DFT results

With a collision-limit estimate on PBE0-D3(BJ), we obtain for the gas-phase reaction CrCl4 → CrCl3 + Cl (remark: not checked against measurements) an upper limit of log10 k∞ (k∞ in s⁻¹) at 200 °C of -8.5, an upper limit of log10 k∞ (k∞ in s⁻¹) at 300 °C of -4.0 and an upper limit of log10 k∞ (k∞ in s⁻¹) at 400 °C of -0.9.
Calculations on the gas-phase reaction AlMe2(dmp) → AlMe2 + dmp (dmp: 3-dimethylaminopropyl) with a collision-limit estimate on r2SCAN-D4//PBE0-D3(BJ) (remark: not checked against measurements) yield an upper limit of log10 k∞ (k∞ in s⁻¹) at 200 °C of -22.9, an upper limit of log10 k∞ (k∞ in s⁻¹) at 300 °C of -15.2 and an upper limit of log10 k∞ (k∞ in s⁻¹) at 400 °C of -9.9.
With a collision-limit estimate on PBE0-D3(BJ), we obtain for the gas-phase reaction POCl3 → PCl3 + O (remark: not checked against measurements) an upper limit of log10 k∞ (k∞ in s⁻¹) at 200 °C of -37.8, an upper limit of log10 k∞ (k∞ in s⁻¹) at 300 °C of -28.1 and an upper limit of log10 k∞ (k∞ in s⁻¹) at 400 °C of -21.3.
Calculations on the gas-phase reaction Ga(nBu)Cl2 → GaCl2 + nBu with a collision-limit estimate on r2SCAN-D4//PBE0-D3(BJ) (remark: not checked against measurements) yield an upper limit of log10 k∞ (k∞ in s⁻¹) at 200 °C of -10.6, an upper limit of log10 k∞ (k∞ in s⁻¹) at 300 °C of -5.2 and an upper limit of log10 k∞ (k∞ in s⁻¹) at 400 °C of -1.4.
Calculations on the gas-phase reaction [AlF3]2 → 2 AlF3 with a collision-limit estimate on ωB97M(2)//PBE0-D3(BJ) (remark: not checked against measurements) yield an upper limit of log10 k∞ (k∞ in s⁻¹) at 200 °C of -3.7, an upper limit of log10 k∞ (k∞ in s⁻¹) at 300 °C of 0.1 and an upper limit of log10 k∞ (k∞ in s⁻¹) at 400 °C of 2.8.
With a collision-limit estimate on r2SCAN-D4//PBE0-D3(BJ), we obtain for the gas-phase reaction SnCl2(NH2Me) → SnCl2 + MeNH2 (remark: not checked against measurements) an upper limit of log10 k∞ (k∞ in s⁻¹) at 200 °C of 6.0, an upper limit of log10 k∞ (k∞ in s⁻¹) at 300 °C of 8.1 and an upper limit of log10 k∞ (k∞ in s⁻¹) at 400 °C of 9.5.
With a collision-limit estimate on r2SCAN-D4//PBE0-D3(BJ), we obtain for the gas-phase reaction Ta(SiH3)Cl4 → Ta(SiH3)Cl3 + Cl (remark: not checked against measurements) an upper limit of log10 k∞ (k∞ in s⁻¹) at 200 °C of -25.4, an upper limit of log10 k∞ (k∞ in s⁻¹) at 300 °C of -18.1 and an upper limit of log10 k∞ (k∞ in s⁻¹) at 400 °C of -12.9.
With a collision-limit estimate on r2SCAN-D4//PBE0-D3(BJ), we obtain for the gas-phase reaction BCl(OiPr)2 → B(OiPr)2 + Cl (remark: not checked against measurements) an upper limit of log10 k∞ (k∞ in s⁻¹) at 200 °C of -38.0, an upper limit of log10 k∞ (k∞ in s⁻¹) at 300 °C of -28.3 and an upper limit of log10 k∞ (k∞ in s⁻¹) at 400 °C of -21.5.
Calculations on the gas-phase reaction Zn(NH2)(NMe2) → Zn(NH2) + NMe2 with a collision-limit estimate on ωB97M-V//PBE0-D3(BJ) (remark: not checked against measurements) yield an upper limit of log10 k∞ (k∞ in s⁻¹) at 200 °C of -13.2, an upper limit of log10 k∞ (k∞ in s⁻¹) at 300 °C of -7.6 and an upper limit of log10 k∞ (k∞ in s⁻¹) at 400 °C of -3.8.
Calculations on the gas-phase reaction LaPhCl2 → LaCl2 + Ph with a collision-limit estimate on CCSD(T)//PBE0-D3(BJ) (remark: not checked against measurements) yield an upper limit of log10 k∞ (k∞ in s⁻¹) at 200 °C of -18.0, an upper limit of log10 k∞ (k∞ in s⁻¹) at 300 °C of -11.6 and an upper limit of log10 k∞ (k∞ in s⁻¹) at 400 °C of -7.1.
Calculations on the gas-phase reaction GeH3(NEt2) → GeH3 + NEt2 with a collision-limit estimate on PBE0-D3(BJ) (remark: not checked against measurements) yield an upper limit of log10 k∞ (k∞ in s⁻¹) at 200 °C of -11.6, an upper limit of log10 k∞ (k∞ in s⁻¹) at 300 °C of -6.4 and an upper limit of log10 k∞ (k∞ in s⁻¹) at 400 °C of -2.7.
Calculations on the gas-phase reaction La(SH)3 → La(SH)2 + SH with a collision-limit estimate on ωB97M-V//PBE0-D3(BJ) (remark: not checked against measurements) yield an upper limit of log10 k∞ (k∞ in s⁻¹) at 200 °C of -26.1, an upper limit of log10 k∞ (k∞ in s⁻¹) at 300 °C of -18.3 and an upper limit of log10 k∞ (k∞ in s⁻¹) at 400 °C of -12.9.
With a collision-limit estimate on r2SCAN-D4//PBE0-D3(BJ), we obtain for the gas-phase reaction Ti(NMe2)3(OEt) → Ti(NMe2)3 + OEt (remark: not checked against measurements) an upper limit of log10 k∞ (k∞ in s⁻¹) at 200 °C of -28.3, an upper limit of log10 k∞ (k∞ in s⁻¹) at 300 °C of -19.9 and an upper limit of log10 k∞ (k∞ in s⁻¹) at 400 °C of -14.0.
With a collision-limit estimate on CCSD(T)//PBE0-D3(BJ), we obtain for the gas-phase reaction MgCp(OtBu) → MgCp + OtBu (remark: not checked against measurements) an upper limit of log10 k∞ (k∞ in s⁻¹) at 200 °C of -26.5, an upper limit of log10 k∞ (k∞ in s⁻¹) at 300 °C of -18.5 and an upper limit of log10 k∞ (k∞ in s⁻¹) at 400 °C of -12.9.
With a collision-limit estimate on r2SCAN-D4//PBE0-D3(BJ), we obtain for the gas-phase reaction GeF4(py) → GeF4 + pyridine (py: pyridine) (remark: not checked against measurements) an upper limit of log10 k∞ (k∞ in s⁻¹) at 200 °C of 8.4, an upper limit of log10 k∞ (k∞ in s⁻¹) at 300 °C of 10.0 and an upper limit of log10 k∞ (k∞ in s⁻¹) at 400 °C of 11.1.
Calculations on the gas-phase reaction MgCp(iPr) → MgCp + iPr with a collision-limit estimate on ωB97M(2)//PBE0-D3(BJ) (remark: not checked against measurements) yield an upper limit of log10 k∞ (k∞ in s⁻¹) at 200 °C of -5.5, an upper limit of log10 k∞ (k∞ in s⁻¹) at 300 °C of -1.3 and an upper limit of log10 k∞ (k∞ in s⁻¹) at 400 °C of 1.6.
With a collision-limit estimate on r2SCAN-D4//PBE0-D3(BJ), we obtain for the gas-phase reaction SnH2Br2 → SnHBr2 + H (remark: not checked against measurements) an upper limit of log10 k∞ (k∞ in s⁻¹) at 200 °C of -13.8, an upper limit of log10 k∞ (k∞ in s⁻¹) at 300 °C of -8.4 and an upper limit of log10 k∞ (k∞ in s⁻¹) at 400 °C of -4.6.
With a collision-limit estimate on CCSD(T)//PBE0-D3(BJ), we obtain for the gas-phase reaction Ir(CO)3 → Ir(CO)2 + CO (remark: not checked against measurements; spin-orbit coupling is treated only roughly) an upper limit of log10 k∞ (k∞ in s⁻¹) at 200 °C of 2.7, an upper limit of log10 k∞ (k∞ in s⁻¹) at 300 °C of 5.1 and an upper limit of log10 k∞ (k∞ in s⁻¹) at 400 °C of 6.8.
Calculations on the gas-phase reaction Mo(C2Me2)(CO)5 → Mo(C2Me2)(CO)4 + CO (C2Me2: 2-butyne) with a collision-limit estimate on r2SCAN-D4//PBE0-D3(BJ) (remark: not checked against measurements) yield an upper limit of log10 k∞ (k∞ in s⁻¹) at 200 °C of 6.0, an upper limit of log10 k∞ (k∞ in s⁻¹) at 300 °C of 7.9 and an upper limit of log10 k∞ (k∞ in s⁻¹) at 400 °C of 9.3.
With a collision-limit estimate on r2SCAN-D4//PBE0-D3(BJ), we obtain for the gas-phase reaction Hf(MeCp)Br3 → Hf(MeCp)Br2 + Br (remark: not checked against measurements) an upper limit of log10 k∞ (k∞ in s⁻¹) at 200 °C of -28.7, an upper limit of log10 k∞ (k∞ in s⁻¹) at 300 °C of -20.7 and an upper limit of log10 k∞ (k∞ in s⁻¹) at 400 °C of -15.1.
Calculations on the gas-phase reaction Cd(OMe)2 → Cd(OMe) + OMe with a collision-limit estimate on ωB97M(2)//PBE0-D3(BJ) (remark: not checked against measurements) yield an upper limit of log10 k∞ (k∞ in s⁻¹) at 200 °C of -11.8, an upper limit of log10 k∞ (k∞ in s⁻¹) at 300 °C of -6.5 and an upper limit of log10 k∞ (k∞ in s⁻¹) at 400 °C of -2.7.
Calculations on the gas-phase reaction Co(MeCp)(cod) → Co(cod) + MeCp (cod: 1,5-cyclooctadiene) with a collision-limit estimate on CCSD(T)//PBE0-D3(BJ) (remark: not checked against measurements; the program warned about an electronic state) yield an upper limit of log10 k∞ (k∞ in s⁻¹) at 200 °C of -32.1, an upper limit of log10 k∞ (k∞ in s⁻¹) at 300 °C of -22.8 and an upper limit of log10 k∞ (k∞ in s⁻¹) at 400 °C of -16.2.
Calculations on the gas-phase reaction Ge(CF3)Cl3 → GeCl3 + CF3 with a collision-limit estimate on PBE0-D3(BJ) (remark: not checked against measurements) yield an upper limit of log10 k∞ (k∞ in s⁻¹) at 200 °C of -9.5, an upper limit of log10 k∞ (k∞ in s⁻¹) at 300 °C of -4.4 and an upper limit of log10 k∞ (k∞ in s⁻¹) at 400 °C of -0.8.
With a collision-limit estimate on r2SCAN-D4//PBE0-D3(BJ), we obtain for the gas-phase reaction Si(NMe2)3(acac) → Si(NMe2)2(acac) + NMe2 (acac: acetylacetonato) (remark: not checked against measurements) an upper limit of log10 k∞ (k∞ in s⁻¹) at 200 °C of 0.7, an upper limit of log10 k∞ (k∞ in s⁻¹) at 300 °C of 3.9 and an upper limit of log10 k∞ (k∞ in s⁻¹) at 400 °C of 6.3.
Calculations on the gas-phase reaction Bi(SiH3)3 → Bi(SiH3)2 + SiH3 with a collision-limit estimate on r2SCAN-D4//PBE0-D3(BJ) (remark: not checked against measurements) yield an upper limit of log10 k∞ (k∞ in s⁻¹) at 200 °C of -4.4, an upper limit of log10 k∞ (k∞ in s⁻¹) at 300 °C of -0.4 and an upper limit of log10 k∞ (k∞ in s⁻¹) at 400 °C of 2.4.
With a collision-limit estimate on r2SCAN-D4//PBE0-D3(BJ), we obtain for the gas-phase reaction GeH3(vinyl) → GeH3 + vinyl (remark: not checked against measurements) an upper limit of log10 k∞ (k∞ in s⁻¹) at 200 °C of -17.9, an upper limit of log10 k∞ (k∞ in s⁻¹) at 300 °C of -11.6 and an upper limit of log10 k∞ (k∞ in s⁻¹) at 400 °C of -7.1.
With a collision-limit estimate on r2SCAN-D4//PBE0-D3(BJ), we obtain for the gas-phase reaction Ag(hfac)(NMe3) → Ag(hfac) + NMe3 (hfac: hexafluoroacetylacetonato) (remark: not checked against measurements) an upper limit of log10 k∞ (k∞ in s⁻¹) at 200 °C of 4.4, an upper limit of log10 k∞ (k∞ in s⁻¹) at 300 °C of 6.8 and an upper limit of log10 k∞ (k∞ in s⁻¹) at 400 °C of 8.6.
Calculations on the gas-phase reaction Cu(dmp)2 → Cu(dmp) + dmp (dmp: 3-dimethylaminopropyl) with a collision-limit estimate on PBE0-D3(BJ) (remark: not checked against measurements) yield an upper limit of log10 k∞ (k∞ in s⁻¹) at 200 °C of -0.4, an upper limit of log10 k∞ (k∞ in s⁻¹) at 300 °C of 3.4 and an upper limit of log10 k∞ (k∞ in s⁻¹) at 400 °C of 6.1.
Calculations on the gas-phase reaction VO(NEt2)3 → VO(NEt2)2 + NEt2 with a collision-limit estimate on r2SCAN-D4//PBE0-D3(BJ) (remark: not checked against measurements) yield an upper limit of log10 k∞ (k∞ in s⁻¹) at 200 °C of -10.4, an upper limit of log10 k∞ (k∞ in s⁻¹) at 300 °C of -4.9 and an upper limit of log10 k∞ (k∞ in s⁻¹) at 400 °C of -1.0.
With a collision-limit estimate on PBE0-D3(BJ), we obtain for the gas-phase reaction PH2F → PH2 + F (remark: not checked against measurements) an upper limit of log10 k∞ (k∞ in s⁻¹) at 200 °C of -32.6, an upper limit of log10 k∞ (k∞ in s⁻¹) at 300 °C of -24.0 and an upper limit of log10 k∞ (k∞ in s⁻¹) at 400 °C of -17.9.
With a collision-limit estimate on ωB97M(2)//PBE0-D3(BJ), we obtain for the gas-phase reaction HfF4(NH2Me) → HfF4 + MeNH2 (remark: not checked against measurements) an upper limit of log10 k∞ (k∞ in s⁻¹) at 200 °C of 5.0, an upper limit of log10 k∞ (k∞ in s⁻¹) at 300 °C of 7.2 and an upper limit of log10 k∞ (k∞ in s⁻¹) at 400 °C of 8.7.
With a collision-limit estimate on r2SCAN-D4//PBE0-D3(BJ), we obtain for the gas-phase reaction SeCl(NiPr2) → SeCl + NiPr2 (remark: not checked against measurements) an upper limit of log10 k∞ (k∞ in s⁻¹) at 200 °C of -4.6, an upper limit of log10 k∞ (k∞ in s⁻¹) at 300 °C of -0.5 and an upper limit of log10 k∞ (k∞ in s⁻¹) at 400 °C of 2.4.